SCAN+rVV10 predicts that a (110) slab of CaYIr (about 7 Å thick) has an E_vac − E_CBM of 3.13 eV.